Computed values

Within DFT-HSE06, the (311) surface of L12 Pt3Sn (Pm-3m) (6.0 Å film) is found to have a calculated band gap of 0.00 eV.
Within DFT-PBEsol, Ga8Sb7P (P3m1) is found to have a calculated band gap of 0.00 eV.
The (100) surface of Sc2MnGe2 (P4/mbm) (6.5 Å film) was studied in HISS (remark: not the ground state), where its calculated band gap equals 0.00 eV.
Within r²SCAN+rVV10, Ta2Nb2CrN5 (I4mm) (remark: not the ground state) is found to have a calculated band gap of 0.00 eV.
Within HISS+SOC, the (11-20) surface of LaIrNi2 (R3m) (6.3 Å film) is found to have a calculated band gap of 0.00 eV.
Cd3Hg2SeTe4 (R3m) was studied in N12-SX, where its calculated band gap equals 0.54 eV.
orthorhombic ordered V$_{3}$Te$_{0.5}$Se$_{1.5}$ (#38) was studied in r²SCAN+D3(BJ), where its calculated band gap equals 0.00 eV.
NbW2S4Te2 (Cm) was studied in HSEsol, where its calculated band gap equals 0.00 eV.
Within HISS, orthorhombic Ag$_{2}$TlAsS$_{4}$ (#23) is found to have a calculated band gap of 2.10 eV.
Within DFT-HSE06, orthorhombic SrScAgSSe$_{2}$(1 1 0) surface (#63) (slab thickness = 3.8 Å) is found to have a calculated band gap of 1.95 eV.
triclinic CuCo$_{2}$As$_{2}$O$_{8}$ (#2) was studied in DFT-HSE06, where its calculated band gap equals 3.01 eV.
rhombohedral Nb$_{6}$Cu$_{7}$ (#166) was studied in DFT-HSE06, where its calculated band gap equals 0.00 eV.